We ran RPBE//rev-vdW-DF2 on the reaction Ni(dmap)2* → Ni(CH3N(CH3)CH2C(CH3)O)(dmap)* + H* on Al/Ni-terminated NiAl(110) precovered with 1.8 dmap per nm² (1.64 nm² cell, dmap: 1-dimethylamino-2-propoxide) (remark: the barrier may be too high, as the path starts above the reactants' lowest state; the layer rearranges into a higher form than its reference, and a lower one may exist; the search may have missed a lower arrangement of the layer; the reactant is unbound in this method, so this means little) and found that its activation energy from the adsorbed reactant is 2.26 eV.
We ran rev-vdW-DF2 on N2O* dissociating to NO* + N* on Ir(111) at 2.5 Me-amd/nm² (1.61 nm² cell, Me-amd: N,N'-dimethylacetamidinate) (remark: this method missed its lab check on clean surfaces' barriers; the barrier may be too high, as the path starts above the reactants' lowest state) and found that its activation energy from the adsorbed reactant is 0.68 eV, its reverse reaction barrier with respect to separately adsorbed products is 1.80 eV and its E_TS relative to the gas-phase reactant is -0.38 eV.
When the reaction Rh(C2H4)2(Cp)* → Rh(C2H4)(Cp)* + C2H4* on Rh(211) precovered with 7.9 NH per nm² (1.78 nm² cell) is calculated with RPBE//rev-vdW-DF2 (remark: the layer rearranges into a higher form than its reference, and a lower one may exist; the reactant is unbound in this method, so this means little), the activation energy from the adsorbed reactant is 2.70 eV.
When the elementary step RuCl4(ads) → RuCl3(ads) + Cl(ads) on CsCl-structured RuSi(110) terminated by both Ru and Si, at CH3 precoverage of 7.2 nm⁻² (0.97 nm² cell) is calculated with RPBE//rev-vdW-DF2 (remark: the surface itself rearranges; the layer rearranges into a higher form than its reference, and a lower one may exist; the saddle has no imaginary mode on a rigid slab; the reactant is unbound in this method, so this means little), the activation energy from the adsorbed reactant is 0.86 eV.
We ran rev-vdW-DF2 on Ni–ring bond cleavage on Al-terminated Ni2Al3(10-11) (Ni(cyclo[CCHCHCHCH])(CH2CHCH2)* → Ni(CH2CHCH2)* + cyclo[CCHCHCHCH]*) (remark: this method missed its lab check; an adsorbate's ring lies on the surface, and has nearly left its metal) and found that its activation energy from the adsorbed reactant is 0.42 eV.
We ran RPBE//rev-vdW-DF2 on the reaction Co(EtCp)2* → Co(cyclo[C(CHCH3)CHCHCHCH])(EtCp)* + H* on Co/Si-terminated CoSi2(110) (remark: the top lies below the separated reactants or products) and found that its activation energy from the adsorbed reactant is 1.11 eV and its E_TS relative to the gas-phase reactant is 0.65 eV.
When CH2CHCH* → CHCHCH* + H* on Al/Cu-terminated η2-CuAl(001) (axes b < c < a) is calculated with rev-vdW-DF2 (remark: this method missed its lab check), the activation energy from the adsorbed reactant is 1.12 eV.
When the surface reaction H2(ad) → 2 H(ad) on Mo(321) with coadsorbed N(CH3)2 (3.6 nm⁻²) (1.11 nm² cell) is calculated with RPBE//rev-vdW-DF2 (remark: an adsorbed state may be short-lived; it may split as it lands), the activation energy from the adsorbed reactant is 0.05 eV.
When SiH2Cl2(ads) → SiHCl2(ads) + H(ads) on Me-amd-precovered (3.2 nm⁻²) Co/Si-terminated CoSi(100) (1.56 nm² cell, Me-amd: N,N'-dimethylacetamidinate) is calculated with RPBE//rev-vdW-DF2 (remark: it may split as it lands; the layer has a lower arrangement that the search missed; only an estimate, as no saddle converged; the reactant is unbound in this method, so this means little), the activation energy from the adsorbed reactant is 1.16 eV.
When the reaction Ti(CH3CH(CH3)O)4* → Ti(CH3CH(CH3)O)3(CH3C(CH3)O)* + H* on Si/Ti-terminated C54-TiSi2(131) (axes a < b < c) is calculated with rev-vdW-DF2 (remark: this method missed its lab check), the activation energy from the adsorbed reactant is 1.24 eV and the E_TS relative to the gas-phase reactant is -2.49 eV.
When the reaction Ru(hfac)2(CO)2* → Ru(hfac)2(CO)* + CO* on Ru(0001) precovered with 5.0 O per nm² (1.59 nm² cell, hfac: hexafluoroacetylacetonate) is calculated with RPBE//rev-vdW-DF2 (remark: the reactant is unbound in this method, so this means little), the activation energy from the adsorbed reactant is 0.18 eV.
We ran RPBE//rev-vdW-DF2 on CCHCHCHCHC* → 2 CHCHC* on Si-terminated Mo5Si3(110) and found that its activation energy from the adsorbed reactant is 1.67 eV.